{"compound": "CO on Cl-precovered Mo(110) (8.9 Cl/nm²)", "system": "slab cell with a surface area of 1.12 nm²", "method": "rev-vdW-DF2", "minimum adsorbate–surface C–Mo distance [Å]": 2.17, "C–O bond length in the adsorbate [Å]": 1.21}